Computed values

crystal & symmetry & system & theory & result & measured \\
\hline
TiV$_{3}$N$_{4}$ & Pm$\bar{3}$m, #221 & spin-paired calculation & DFT-r2SCAN & ρ$_{calc}$ 6.03 g/cc; crystal binding energy relative to isolated atoms 6.08 eV/atom; DOS at the Fermi level 0.724 per eV per atom & - \\
CaIr$_{2}$GaGe & I4mm, #107 & - & DFT-r2SCAN & ρ$_{calc}$ 10.45 g/cc; energy relative to competing phases 19 meV atom⁻¹; crystal binding energy relative to isolated atoms 5.32 eV/atom; DOS at the Fermi level 0.45 per eV per atom & - \\
Ga4GeSb2Te & I-4 & - & DFT-r2SCAN & ρ$_{calc}$ 5.42 g/cc; energy relative to competing phases 5 meV atom⁻¹; crystal binding energy relative to isolated atoms 3.06 eV/atom & - \\
Y$_{5}$Nb$_{2}$O$_{12}$ & C2/m, #12 & - & r2SCAN+rVV10 & ρ$_{calc}$ 5.39 g/cc; energy relative to competing phases 19 meV atom⁻¹; crystal binding energy relative to isolated atoms 7.29 eV/atom & - \\
rocksalt lead(II) telluride & - & - & r2SCAN+rVV10 & ρ$_{calc}$ 8.10 g/cc; energy relative to competing phases -239 meV atom⁻¹; crystal binding energy relative to isolated atoms 3.27 eV/atom & density = 8.2379 g/cm³ (single crystal, 303.2 K), cohesive energy = 465 kJ/mol (heats of formation) \\
AgGa$_{15}$Ge$_{4}$Sb$_{8}$Te$_{4}$ & Cm, #8 & - & r2SCAN+rVV10 & ρ$_{calc}$ 5.55 g/cc; energy relative to competing phases 52 meV atom⁻¹; crystal binding energy relative to isolated atoms 3.20 eV/atom; DOS at the Fermi level 0.15 per eV per atom & - \\
CuTaO3 & R-3c & - & DFT-r2SCAN & ρ$_{calc}$ 8.83 g/cc; crystal binding energy relative to isolated atoms 6.28 eV/atom & - \\
ZrPdSn & F-43m & - & DFT-r2SCAN & ρ$_{calc}$ 8.17 g/cc; energy relative to competing phases -165 meV atom⁻¹; crystal binding energy relative to isolated atoms 5.19 eV/atom & density = 8.32 g/cm³ (AgAsMg type, powder, X-ray density) \\
In(SH)S & Pmn21 & - & r2SCAN+rVV10 & ρ$_{calc}$ 3.52 g/cc; energy relative to competing phases 58 meV atom⁻¹; crystal binding energy relative to isolated atoms 3.27 eV/atom & - \\
La$_{4}$ThTi$_{2}$O$_{12}$ & C2/m, #12 & spin-paired calculation & DFT-r2SCAN & ρ$_{calc}$ 6.31 g/cc; crystal binding energy relative to isolated atoms 7.14 eV/atom & - \\
ScGe$_{3}$ & Cmcm, #63 & - & DFT-PBEsol & ρ$_{calc}$ 6.08 g/cc; energy relative to competing phases 13 meV atom⁻¹; DOS at the Fermi level 0.34 per eV per atom & - \\
Zr$_{3}$O$_{2}$ & R$\bar{3}$c, #167 & - & DFT-r2SCAN & ρ$_{calc}$ 7.06 g/cc; energy relative to competing phases 64 meV atom⁻¹; crystal binding energy relative to isolated atoms 6.84 eV/atom; DOS at the Fermi level 0.16 per eV per atom & - \\
scheelite strontium tungsten oxide & - & - & DFT-r2SCAN & ρ$_{calc}$ 6.33 g/cc; energy relative to competing phases -122 meV atom⁻¹; crystal binding energy relative to isolated atoms 6.41 eV/atom & density = 6.372 g/cm³ (tetragonal, X-ray) \\
Nb$_{4}$W$_{5}$ & I4/mmm, #139 & - & DFT-r2SCAN & ρ$_{calc}$ 14.28 g/cc; energy relative to competing phases 19 meV atom⁻¹; crystal binding energy relative to isolated atoms 7.33 eV/atom; DOS at the Fermi level 0.52 per eV per atom & - \\
pyrochlore lutetium dititanate & Fd$\bar{3}$m, #227 & - & DFT-r2SCAN & ρ$_{calc}$ 7.38 g/cc; energy relative to competing phases 17 meV atom⁻¹; crystal binding energy relative to isolated atoms 7.02 eV/atom & density = 7290 kg/m³, or 7.29 g/cm³ \\
LaPdAs & P63/mmc & - & DFT-PBEsol & ρ$_{calc}$ 8.19 g/cc; energy relative to competing phases -63 meV atom⁻¹; DOS at the Fermi level 0.19 per eV per atom & - \\
zincblende cadmium(II) telluride & - & - & rev-vdW-DF2 & ρ$_{calc}$ 5.66 g/cc; energy relative to competing phases -238 meV atom⁻¹ & density = 6 g/cm³ (300 K) \\
Ag4Si & I4/m & - & DFT-r2SCAN & ρ$_{calc}$ 9.09 g/cc; energy relative to competing phases 173 meV atom⁻¹; crystal binding energy relative to isolated atoms 3.06 eV/atom; DOS at the Fermi level 0.27 per eV per atom & - \\
CaV$_{5}$O$_{7}$ & P2$_{1}$, #4 & - & r2SCAN+U & ρ$_{calc}$ 5.00 g/cc; energy relative to competing phases 17 meV atom⁻¹ & - \\
PbSnTeSe & R3m, #160 & - & r2SCAN+rVV10 & ρ$_{calc}$ 7.29 g/cc; energy relative to competing phases 26 meV atom⁻¹; crystal binding energy relative to isolated atoms 3.40 eV/atom & - \\
LiBeP & P4/nmm, #129 & - & DFT-r2SCAN & ρ$_{calc}$ 1.99 g/cc; energy relative to competing phases -128 meV atom⁻¹; crystal binding energy relative to isolated atoms 3.59 eV/atom & density = 1.98 g/cm³ (anti-PbFCl type) \\
VSiO$_{3}$ & C2/c, #15 & - & DFT-r2SCAN & ρ$_{calc}$ 4.05 g/cc; energy relative to competing phases 35 meV atom⁻¹; crystal binding energy relative to isolated atoms 6.28 eV/atom & - \\
Ag$_{3}$ScCl$_{6}$ & R$\bar{3}$, #148 & - & DFT-r2SCAN & ρ$_{calc}$ 4.08 g/cc; energy relative to competing phases 14 meV atom⁻¹; crystal binding energy relative to isolated atoms 3.39 eV/atom & - \\
KLuO2 & R-3m & - & DFT-r2SCAN & ρ$_{calc}$ 6.72 g/cc; energy relative to competing phases -166 meV atom⁻¹; crystal binding energy relative to isolated atoms 5.73 eV/atom & - \\